VTiN$_2$ [R-3m, No. 166] by MS-PBEl -> DOS near E$_F$ (about ±0.2 eV) 0.517 states/eV per atom, average Fermi velocity 4.823 10⁵ m/s